Simulation summary

Hf2Ti2SnS10 (space group C2/m), biaxial ε∥ = +2.4%, (100) plane
functional: r²SCAN+D3(BJ)
cell volume per atom: 21.9 A^3/atom

W3Se2Te4 (space group P3m1), [1-100] axis strained by +1.6%, remaining dimensions unchanged
functional: r²SCAN+rVV10
average nearest-neighbor distance: 2.666 Å
shortest Se–neighbor distance in the first coordination shell: 2.571 Å
distance from Se to its farthest first-shell neighbor: 2.585 Å

HfMnSb (space group P4/nmm)
functional: MACE-MPA-0 (machine-learned potential)
remark: without LO-TO splitting
highest-frequency Γ mode without LO–TO splitting: 211 cm^-1

ZrNiGe4 (space group P4/mmm), biaxial ε∥ = +1%, (001) plane
functional: DFT (r2SCAN)
lattice constant a: 3.855 Å
unit cell dimension c: 7.221 Å
density: 6.815 g/cm3
average nearest-neighbor distance: 2.520 Å
shortest Ge–neighbor distance in the first coordination shell: 2.455 Å
distance from Ge to its farthest first-shell neighbor: 3.041 Å

RbKC2O2 (space group Cmcm)
functional: hybrid DFT (HSE06)
cell volume per atom: 17.9 A^3/atom

ScRhCoSi2 (space group C2), +0.5% uniaxial deformation along [100]
functional: PET-OMat-S (machine-learned potential)
cell volume per atom: 14.7 A^3/atom

Hf3VS2Se6 (space group P3m1)
functional: r²SCAN+D3(BJ)
density of states within about 0.4 eV of the Fermi energy: 0.240 states/eV per atom
spin polarization P close to the Fermi level: 66.93 %
maximum spin magnetic moment on a single atom: 1.477 μB

L10 VPt
functional: DFT (r2SCAN)
density of states within about 0.2 eV of the Fermi energy: 0.623 states/eV per atom
⟨vF⟩: 4.893 10⁵ m/s

SrCu3Ge4O12 (space group Im-3)
functional: B3PW91
theoretical band gap Eg: 3.77 eV

Ti2Sn (space group P63/mmc), +2.4% biaxial strain in (10-10), no Poisson relaxation
functional: N12
density of states within about 0.2 eV of the Fermi energy: 0.726 states/eV per atom
strain energy: 16.23 meV atom⁻¹
⟨σ∥⟩ (tension positive): 6.248 GPa

PdCo2PtIn2 (space group P3m1)
functional: hybrid DFT (HSE06)
remark: doubtful: the cells may differ in a second way, such as a distortion that only some of them made, so their differences needn't come from the stated change
magnetization M: 0.66 μB/atom

FeNi3 (space group I4/mmm)
functional: DFT (PBEsol)
formation energy: -0.08 eV/atom

Cu3AgGa5 (space group I-4m2)
functional: DFT (r2SCAN)
cell volume per atom: 16.2 A^3/atom

SrCaCu2F8 (space group I422)
functional: DFT (r2SCAN)
remark: doubtful
harmonic mean of the directional hole effective masses: 8.620 mₑ

C6H8Al2O4 (space group P-1), at p = 6 GPa
functional: HSE06+D3(BJ)
theoretical band gap Eg: 3.34 eV

Cd3HgSSe3 (space group Pm)
functional: DFT (r2SCAN)
optical absorption threshold at 10 per micron: 2.315 eV
reflectance at 589 nm: 22.66 %
index of refraction at 589 nm: 2.763
extinction coefficient k at 589 nm: 0.361
index of refraction at 193 nm: 2.405
extinction coefficient k at 193 nm: 1.550

NaCaP (space group F-43m)
functional: PET-MAD-S 1.6 (machine-learned potential)
formation energy: -1.00 eV/atom

Ir8Ni (space group I4/mmm), [100] axis strained by +1.5%, remaining dimensions unchanged
functional: hybrid DFT (HSE06)
theoretical band gap Eg: 0.00 eV

TaTiIr6 (space group P-6m2)
functional: MACE-MPA-0 (machine-learned potential)
formation energy: -0.64 eV/atom

Fe4CoNi15 (space group P4/mmm), at p = 12 GPa
functional: r²SCAN+rVV10
theoretical band gap Eg: 0.00 eV

BaMgAsF (space group P4/nmm)
functional: HSEsol
theoretical Eg^dir: 2.168 eV

Ga2B2P3Sb (space group R3m)
functional: MACE-MPA-0 (machine-learned potential)
cell volume per atom: 17.9 A^3/atom

Mn2AlGaGe2 (space group Imma), magnetic ordering: ferromagnetic
functional: hybrid DFT (HSE06)
theoretical band gap Eg: 0.00 eV

YRh2GaGe (space group P4/nmm)
functional: SevenNet-0 (machine-learned potential)
cell volume per atom: 17.9 A^3/atom

antifluorite K2OsBr6
functional: hybrid DFT (HSE06)
remark: doubtful: the run may have ended in a false, metastable or unconverged electronic or spin state
maximum spin magnetic moment on a single atom: 1.544 μB

Ir2Ni4In2C (space group P4/mmm)
functional: SCAN+rVV10
density of states within about 0.2 eV of the Fermi energy: 0.372 states/eV per atom

Mg6Ni8ZnCd (space group Cmmm)
functional: optPBE-vdW
remark: doubtful: it includes the strain energy of another functional's geometry
formation energy: -0.18 eV/atom

Pb4SnSe3Te2 (space group R3m), biaxial ε∥ = +1.5%, (11-20) plane
functional: PET-OMat-S (machine-learned potential)
remark: doubtful: the cells may differ in a second way, such as a distortion that only some of them made, so their differences needn't come from the stated change
strain energy: 1.435 meV atom⁻¹
⟨σ∥⟩ (tension positive): 0.651 GPa

delafossite AgAlO2 (space group R-3m), +1.5% uniaxial deformation along [11-20]
functional: DFT (PBEsol)
optical absorption threshold at 10 per micron: 2.879 eV
reflectance at 589 nm: 21.53 %
index of refraction at 589 nm: 2.732
extinction coefficient k at 589 nm: 0.000
index of refraction at 193 nm: 0.936
extinction coefficient k at 193 nm: 0.830

In2Ga2BN5 (space group R3m)
functional: DFT (r2SCAN)
cell volume per atom: 12.0 A^3/atom

ZnSb2Te (space group R3m)
functional: r²SCAN+D3(BJ)
cell volume per atom: 30.8 A^3/atom

CaCu2Se2 (space group P-3m1)
functional: PET-OMAD-S (machine-learned potential)
compression modulus: 70 GPa